4H-SiC, substitutional boron impurity at the silicon site (BSi), 4H polytype, charge 0, spin 1/2, on the hexagonal site of Si, about Cs symmetry, nucleus: C with 1 B at 1.65 Å and 3 Si at 1.91 to 1.92 Å, 3.12 Å from the atom with the most spin, mean of 2 alike
functional: PBEsol on HSE06 geometries
A_iso(¹³C): 5.49 MHz
b(¹³C) (where A∥ = a + 2b): 4.57 MHz
spin density integrated over the atom's Voronoi cell: 0.041 electrons

H2O(ads) on bare monoclinic-phase HfO2(-111), coverage 0.76 per nm², reacted: split into OH (on Hf) and H (on O), 1 O-H bond opened
functional: r²SCAN+rVV10
remark: other products may be lower
reaction energy for chemisorption from the gas, with reaction at the surface (negative = exothermic): -1.67 eV

single nitrogen atom substituted into the rhodium lattice 1.2 Å beneath the (110) face, N relaxes off the site
functional: rev-vdW-DF2
remark: this method missed its lab check on pure metals; metastable, as a structure with a displaced host atom lies lower
formation energy of substitutional N at the Rh site relative to NH3(g) − 3/2 H2(g) and Rh(s): 1.74 eV
segregation energy E_seg with respect to the same type of site at a depth of 5.2 Å (negative if this site is favoured): -1.66 eV

SiH2Cl2 on an initially clean (10-10) surface of AlN, coverage 1.08 per nm², intact
functional: r²SCAN+rVV10
remark: at best metastable, as a reacted form is lower in r2SCAN+rVV10
sum of the net atomic Bader charges over the adsorbate: -0.07 e
adsorption-induced vacuum level shift: -1.01 eV

bare (100) face of TiN, reaction [C2H3O2]* + MoO2Br2 → Br* + [C2H3O2]MoO2Br* at a full inhibitor layer of acetic acid (bound by AcOH → C2H3O2* + ½ H2; 5.6 per nm²), 1.78 nm² cell, gas at 10 Pa
functional: transition-state theory on optB88-vdW//r²SCAN+rVV10
remark: not checked against measurements; from a constrained structure, not a true saddle; in the adsorbed product the ligand only bridges to the surface; the adsorbed precursor is ionized, so this holds only at about one per cell; the constraint may raise the top; the product can fall back, so it assumes a further step that takes 1 s; with estimated vibrations
lg(r_net / s⁻¹) per site, competing pathways excluded, T = 250 °C: -13.7
lg(r_net / s⁻¹) per site, competing pathways excluded, T = 400 °C: -14.0
lg(r_net / s⁻¹) per site, competing pathways excluded, T = 550 °C: -14.2

the reaction SiClOC(CH3)(CHC(CH3)(O))* → acac* + SiCl* on Ni/Si-terminated NiSi(010) (axes b < a < c), acac: acetylacetonate
functional: RPBE//rev-vdW-DF2
remark: not checked against measurements
reaction energy with each species adsorbed separately: -0.46 eV

amorphous In2O3, O atom (bonded to 4 In; 3.90 Å from the defect) at an O vacancy holding one H (charge -1; as H on metal; the missing O was bonded to 3 In; nearest metals In at 1.4 Å, In at 1.9 Å, In at 2.3 Å, In at 3.1 Å and In at 3.8 Å)
functional: r2SCAN
remark: not checked against measurements; a learned potential made the glass; metals trap two of the electrons, and in HSE06 such forms are almost never as stable as charge +1; without the cell's charged background, about 0.2 eV higher per unit of positive charge; with the core hole its sign may differ
O 1s XPS binding energy shift (initial-state approximation) referenced to the mean of all O sites in the defect-free film: 0.30 eV
change in the atom's initial-state O 1s binding energy on introducing the defect: 0.06 eV

bare Ir(111), N atom (in C4H13NSi2; bonded to H and 2 Si, and to Ir of the surface) of reacted SiMe3(NHSiMe3) (split into C4H13NSi2 (on Ir) and 2 × CH3 (on Ir)), coverage 0.98 per nm²
functional: r²SCAN ΔSCF on r²SCAN+rVV10 geometries
remark: its lab check passed, but had no case like this; other products may be lower
binding energy of the N 1s photoemission line (zero at the Fermi level, calibrated using one measured line): 398.01 eV